First-principles data

Formula  Symmetry  System  expt.  Method  Enthalpy of formation [eV per atom]
LiMgGe  P6̄2m  -  -  GGA-PBE  -0.3
MgNiSi  P4/nmm  -  -  r²SCAN  -0.4
Tm2Te3  Fddd  -  -  r2SCAN+rVV10  -1.6
ZrNi₂Zn₃  P6/mmm  -  -  r²SCAN  -0.3
Co₆NiRhH₂  Fm3̄m  -  -  r²SCAN  0.1
rock salt EuO  -  -  formation enthalpy = -592 kJ/mol (298 K)  HSE  -2.7
U₂BC  Cmcm  -  -  GGA-PBE  -0.2
half-Heusler ZrCoAs  -  -  -  LDA  -1.0
Ca₆MgPd₂  Immm  spin-paired calculation  -  r²SCAN  -0.4
Cu₂AuSn  Pmmn  -  -  r²SCAN  0.0
Mn4Ni4SnAs3  I-42m  -  -  r²SCAN  -0.4
V₂O₅  P2₁/m  -  V2O5 (Pmmn): formation enthalpy = -373 kcal/mol (298 K)  r2SCAN+rVV10  -2.5
NiZrTa2O8  P2  -  -  GGA-PBE  -2.6
SrVF₆  R3̄  -  -  r2SCAN+rVV10  -3.6
Cs₂HgBr₄  P2₁/c  -  -  r2SCAN+rVV10  -1.4
LaScSb  I4/mmm  -  -  GGA-PBE  -0.9
Co2SbOF5  P-1  -  -  r2SCAN+U  -2.2
alpha-Co₂Si  -  -  formation enthalpy = -27.6 kcal/mol (Co2Si type, orthorhombic)  r²SCAN  -0.3
In₄V₃ReO₁₄  R3̄m  -  -  r2SCAN+U  -2.1
KNi₄Al₂As₂  P4/mmm  -  -  r²SCAN  -0.5
Sc₆RuTe₂  P6̄2m  -  -  GGA-PBE  -0.7
Pb₂Cu₂F₁₅  P1̄  -  -  GGA-PBE  -1.5
AlOsO₄  P2/c  -  -  r²SCAN  -2.0
RbMnSe₂  I4̄m2  -  -  r2SCAN+rVV10  -1.0